Calculated properties

MnSrNa2Cl6 (R3) was studied in r2SCAN+U+rVV10, where its electron effective mass m* equals 13.00 m0.

NH4NaMnP2O7·3H2O (Cc) was studied in r2SCAN+U, where its electron effective mass m* equals 0.51 m0.

K3O4Cl (Immm) was studied in r2SCAN, where its electron effective mass m* equals 9.70 m0.

CdLiPSe4 (I-4) was studied in r2SCAN+rVV10, where its electron effective mass m* equals 1.20 m0.

Within r2SCAN, MnAg2GeS4 (I-4) is found to have an electron effective mass m* of 0.31 m0.

Within r2SCAN, defect chalcopyrite HgGa2S4 (I-4) is found to have an electron effective mass m* of 0.23 m0.

Within r2SCAN+rVV10, Bi3Al2Rb3 (Cmcm) is found to have an electron effective mass m* of 0.57 m0.

TaLiO2F2 (P21/c) was studied in r2SCAN, where its electron effective mass m* equals 6.20 m0.